Computed values

## amorphous InGaZnO4, O atom (bonded to 2 In, 1 Ga and 1 Zn; 2.89 Å from the defect) at an O vacancy holding one H (charge -1; as H on metal; the missing O was bonded to 2 Ga and 1 Zn; nearest metals Ga at 1.6 Å, Zn at 1.6 Å, Ga at 1.9 Å, Zn at 3.6 Å and Ga at 3.8 Å)
HSE06 on r²SCAN geometries results
remark: such values missed their lab check; a learned potential made the glass; metals trap two of the electrons, and in HSE06 such forms are almost never as stable as charge +1; includes a lasting rearrangement of the glass
¹⁷O NMR quadrupolar coupling parameter C_Q: 3.24 MHz